DFT results

With DD-PBE0 on HSE06 geometries, we obtain for Mg on Ga's site next to a vacancy of P in zinc-blende GaP (space group F-43m) (charge -3, spin 1/2, about Cs symmetry, nucleus: Mg with 3 P at 2.59 to 2.64 Å and 3 Ga at 2.80 to 2.95 Å, part of the defect, 2.94 Å from the atom with the most spin) (remark: the isotropic part lacks core polarization) a ²⁵Mg isotropic hyperfine coupling constant of 0.98 MHz and an axial component b of the ²⁵Mg hyperfine tensor (A∥ = A_iso + 2b) of -0.66 MHz. Calculations on the 102 O atoms in a-InGaZnO (In:Ga:Zn = 1:4:1) (undefected host, quenched structure no. 8) with r²SCAN with semicore states (remark: such values missed their lab check; a learned potential made the glass) yield a mean absolute ¹⁷O NQCC (C_Q) over all O nuclei of 4.53 MHz, a mean abs(C_Q) of ¹⁷O (77 sites, O–metal CN = 3) of 5.09 MHz and a mean abs(C_Q) of ¹⁷O (25 sites, O–metal CN = 4) of 2.79 MHz.